crystal, symmetry, system, functional, remark, result
monoclinic InAsTe₃, #11, holes, r2SCAN+SOC, "The undoped crystal's own electrons and holes change the coefficient by 10 μV/K or more up to 10²⁰ per cm³ at 300 K, up to 10²¹ at 600 K and up to 10²¹ at 900 K, and the second set's often at heavier doping and lower temperature too. Those values, of which some even have their sign reversed, hang on the overlap, and on giving electrons and holes the same relaxation time. r2SCAN can close a real gap. HSE06 gives these bands a gap of 0.09 eV", peak relaxation-time-normalized power factor at 900 K 37 ×10¹⁰ W/(m K² s)
amorphous Ti₀.₇Mg₀.₃O₁.₇/4H-SiC interface, -, -, r2SCAN with hybrid band edges, a learned potential made the glass; this method failed a lab check: barrier for electrons, conduction band offset ΔE_c (positive if lower in the semiconductor) -0.282 eV
C2/m BiS₂ (10-1)/Pnma SrHfO₃ (010) interface, -, -, r2SCAN+rVV10 with HSE06 band edges, this method missed its lab check, conduction band offset ΔE_c (positive if lower in the substrate) -2.53 eV
CoAuSe2, P63/mmc, -, r²SCAN, -, size of the Au NMR quadrupolar coupling C_Q 541 MHz; highest Au NQR frequency 270 MHz
tetragonal Ba₅Sb, #123, -, r²SCAN, -, Drude plasma frequency 1.31 eV; r.m.s. Fermi speed 2.81 ×10⁵ m/s; ρ·λ 91.0 ×10⁻¹⁶ Ω m²; lowest plasma frequency ω_p 0.10 eV; maximum Drude plasma frequency 1.60 eV; resistivity scaling figure of merit ρλ for the best axis 60.9 ×10⁻¹⁶ Ω m²
Fm-3m K₂PdCl₆ (111)/R-3m Bi₂Te₂Se (0001) interface, -, -, r2SCAN+rVV10 with HSE06 band edges, this method missed its lab check, conduction band offset ΔE_c (positive if lower in the substrate) 0.12 eV
triclinic Ni₃RuPt, #2, -, r2SCAN+SOC, -, Ru orbital moment for magnetization along [1 0.14 −0.21] 0.049 Bohr magnetons; Pt orbital moment for magnetization along [1 0.14 −0.21] 0.042 Bohr magnetons; Ru orbital moment for magnetization along [−0.08 1 0] 0.029 Bohr magnetons; Pt orbital moment for magnetization along [−0.08 1 0] 0.081 Bohr magnetons
orthorhombic Ca₃PbH₂, #63, -, r2SCAN+SOC, "The undoped crystal's own electrons and holes change the coefficient by 10 μV/K or more up to 10¹⁸ per cm³ at 300 K, up to 10¹⁹ at 600 K and up to 10¹⁹ at 900 K, and the second set's often at heavier doping and lower temperature too. Those values hang on the gap, and on giving electrons and holes the same relaxation time. r2SCAN usually makes a gap too narrow. HSE06 gives these bands a gap of 0.26 eV", intrinsic σ/τ along the a axis at 600 K 0.77 ×10¹⁸ per Ω m s
trigonal K₃LiCu₂F₉, #164, -, r2SCAN shifted to the HSE06 gap, -, refractive index at a wavelength of 589 nm 1.68
tetragonal HfVAu₄, #123, -, r2SCAN+SOC, -, orbital magnetic moment of vanadium with spins along the b axis -0.015 Bohr magnetons; V orbital moment for magnetization along the c axis 0.032 Bohr magnetons
rhombohedral Mn₂Cu₄InSn, #166, -, r2SCAN+SOC, -, anisotropy constant K 0.011 MJ/m³; MAE 0.0042 meV per magnetic atom
P-6m2 WN(10-10) on C2/m BiS2(10-1), -, -, r2SCAN+rVV10 with HSE06 band edges, this method failed a lab check: a barrier's change between two metals on one substrate, electron Schottky barrier -0.01 eV
orthorhombic V₅MoCr₆, #65, -, r2SCAN+SOC, -, Mo orbital moment for magnetization along the c axis -0.009 Bohr magnetons; m_orb(Mo) for M ∥ a -0.009 Bohr magnetons
orthorhombic V₂PdPt₃, #65, -, r²SCAN, -, electric field gradient asymmetry η at the vanadium nucleus 0.09
orthorhombic ScAuGa, #62, 197Au Mössbauer spectrum, r²SCAN, -, electric quadrupole splitting at the gold nucleus 2.07 mm/s; electric field gradient V_zz at Au 19.5 ×10²¹ V/m²; electric field gradient asymmetry η at the gold nucleus 0.02
ScV2Pd9, P4/mmm, -, r2SCAN+SOC, -, anisotropy constant K -0.087 MJ/m³; MAE -0.049 meV per magnetic atom
Li2UBr6, P-31c, -, r2SCAN+rVV10, -, DFT+SOC formation energy -1.672 eV atom⁻¹
monoclinic RbBaScSi₃O₉, #14, "magnesium on the scandium site, under the most favorable growth conditions for the defect", r2SCAN with HSE06 band edges, further charges may be stable, defect formation enthalpy with the Fermi energy at midgap 0.28 eV
Pm-3m LaPd₃ (111) deposited on R-3m B (10-11), -, -, r2SCAN+rVV10, -, interfacial dipole shift -1.74 eV
Sr2LaNbO6, P21/c, holes, r2SCAN+SOC, "The holes are so heavy that they may hop rather than move in bands, which the calculation assumes", peak relaxation-time-normalized power factor at room temperature 15 ×10¹⁰ W/(m K² s); peak relaxation-time-normalized power factor at 600 K 19 ×10¹⁰ W/(m K² s); peak relaxation-time-normalized power factor at 900 K 20 ×10¹⁰ W/(m K² s)
rutile HfO₂, -, "thulium on the hafnium site, under the most favorable growth conditions for the defect", r2SCAN with HSE06 band edges, -, energy of formation for net charge 0 with the electron chemical potential at the VBM 2.08 eV; energy of formation for net charge -1 with the electron chemical potential at the VBM 2.67 eV
tetragonal SrCoAuP, #129, -, r2SCAN+SOC, -, m_orb(Co) for M ∥ a 0.012 Bohr magnetons
strontianite (SrCO₃), #62, "interstitial copper, under the most favorable growth conditions for the defect", r2SCAN with HSE06 band edges, further charges may be stable, energy of formation for net charge +2 with the electron chemical potential at the VBM -1.52 eV; energy of formation for net charge +1 with the electron chemical potential at the VBM -0.54 eV
I4/mmm Bi₂O₂Se (103)/Imma MgB₇ (010) interface, -, -, r2SCAN+rVV10 with HSE06 band edges, this method missed its lab check, conduction band offset ΔE_c (positive if lower in the substrate) -1.49 eV
KOs2O8, P-1, -, r2SCAN+rVV10, -, size of the Os NMR quadrupolar coupling C_Q 181 MHz; highest Os NQR frequency 92.4 MHz
orthorhombic Rb₂As₃, #69, electrons, HSE06+SOC, -, Seebeck coefficient at room temperature and a carrier concentration of 1e+18 cm⁻³ -563 μV K⁻¹; Seebeck coefficient at room temperature and a carrier concentration of 1e+19 cm⁻³ -368 μV K⁻¹; Seebeck coefficient at room temperature and a carrier concentration of 1e+20 cm⁻³ -196 μV K⁻¹; Seebeck coefficient at room temperature and a carrier concentration of 1e+21 cm⁻³ -101 μV K⁻¹
AgAuF3, Pmmn, 197Au Mössbauer spectrum, r²SCAN, -, electric quadrupole splitting at the gold nucleus -1.04 mm/s; electric field gradient V_zz at Au -9.81 ×10²¹ V/m²; electric field gradient asymmetry η at the gold nucleus 0.08
orthorhombic NbMnNiPt, #47, -, r2SCAN+SOC, -, anisotropy constant K 0.35 MJ/m³; MAE 0.12 meV per magnetic atom; magnetic anisotropy field H_K 2.2 T; dimensionless magnetic hardness (κ) 1.69; theoretical (BH)_max 31 kJ/m³
rhombohedral V₃PtC, #166, -, r²SCAN, -, mean net atomic charge of V from Bader analysis 1.29 e; mean net atomic charge of Pt from Bader analysis -1.87 e; mean net atomic charge of C from Bader analysis -1.99 e
orthorhombic Cs₅PbS₄, #59, -, r2SCAN+rVV10, -, magnetization M 0.00 μB per atom
phosphorene/PbBi₂Te₄ heterobilayer, -, -, r2SCAN+rVV10, -, dipole-induced potential step at the interface 0.052 eV
rhombohedral CuMnS₂, #160, -, r2SCAN+SOC, -, Cu orbital moment for magnetization along [1 0.50 0] 0.019 Bohr magnetons